First-principles data

| Formula | Symmetry | Case | experiment | Theory | Remark | Result |
|---|---|---|---|---|---|---|
| CaPbSO6 | P312, #149 | - | - | DFT (LDA) | - | energy of formation -1.68 eV/atom |
| InGa2BSb4 | R3m, #160 | - | - | DFT-r2SCAN | - | energy of formation 0.07 eV/atom |
| CsRb2RhF6 | R-3, #148 | - | - | DFT (LDA) | - | elastic constant C44 7.29 GPa; highest zone-centre vibration of the computed cell 541.3 cm⁻¹; energy of mixing from Cs3RhF6 and Rb3RhF6 in the R-3 structure 19.27 meV/atom; Poisson's ratio (Hill average) 0.426; longitudinal speed of sound in a polycrystal 3.134 km/s; transverse speed of sound in a polycrystal 1.127 km/s |
| fergusonite LaNbO4 | C2/c | -2% biaxial strain in the (010) plane | unstrained LaNbO4 (C2/c): refractive index = 2.2 (at 589 nm, greatest principal value) | DFT-r2SCAN | - | lowest optical phonon at the zone centre (negative if imaginary) 80.37 cm⁻¹; mean electronic relative permittivity 4.454; long-wavelength refractive index (mean over directions) 2.110 |
| BeZnTe2 | Pmc2_1, #26 | - | - | PET-OMAD-S+D3(BJ) (machine-learned potential) | - | shear modulus (Hill average) 30.86 GPa; Young's modulus (Hill average) 78.87 GPa; Poisson's ratio (Hill average) 0.278; longitudinal speed of sound in a polycrystal 4.196 km/s; transverse speed of sound in a polycrystal 2.327 km/s; elastic Debye temperature 267.5 K |
| TiAuAl2 | P4/mmm, #123 | - | - | BLYP | - | energy of formation -0.52 eV/atom |
| Y2Sc2AlN5 | R3m | -2% uniaxial strain along [1-100] | - | DFT-r2SCAN | without LO-TO splitting | top optical phonon 677 cm-1 |
| Nb2SnS2Se4 | P3m1, #156 | - | - | rev-vdW-DF2 | - | energy of formation -0.71 eV/atom |
| Ti2CN4 | P-3m1 | - | - | vdW-DF | - | hole mass (harmonic mean over directions) 1.485 m_e |
| RbInO2 | R-3m, #166 | +1.5% uniaxial strain parallel to [0001] | - | SevenNet-0 (machine-learned potential) | - | volume 16.4 Å³/atom |
| LiYAuIn | F-43m | - | - | PET-OMat-S (machine-learned potential) | - | lowest optical phonon at the zone centre (negative if imaginary) 109.6 cm⁻¹; mean lattice thermal conductivity at 300 K 2.601 W/(m K); mean lattice thermal conductivity at 300 K with a single isotope of each element 2.622 W/(m K) |
| YNi3Cu2 | P6/mmm | +0.75% biaxial strain in the (0001) plane | - | DFT-r2SCAN | - | density of states within about 0.2 eV of the Fermi level 0.662 states/eV per atom; energy relative to the unstrained cell 1.297 meV/atom; mean in-plane stress, positive in tension 1.985 GPa |
| Cu3Au-type PtNi3 | - | (001) in-plane biaxial strain of +1.5% | - | r²SCAN+rVV10 | - | density of states within about 0.2 eV of the Fermi level 1.228 states/eV per atom; mean Fermi velocity 2.973 10⁵ m/s; spin polarisation near the Fermi level -74.58 %; largest spin moment on one atom 0.888 μB; energy relative to the unstrained cell 4.981 meV/atom; mean in-plane stress, positive in tension 4.257 GPa |
| W2GeSi3 | Amm2 | - | - | MS-PBEl | - | volume 13.8 Å³/atom |
| La3AuGa2 | P4/mmm, #123 | - | - | DFT-HSE06 | - | volume 27.0 Å³/atom |
| SrYAl4 | I-4m2 | - | - | DFT-PBEsol | - | lowest optical phonon at the zone centre (negative if imaginary) 101.5 cm⁻¹ |